LDA (VWN) predicts that a 2D slab of Ti₂SnS₃Se₃ (remark: doubtful: it includes the strain energy of another functional's geometry) has a mixing enthalpy ΔH_mix with respect to TiSSe and SnSSe in the same 2D structure of 71.14 meV/atom.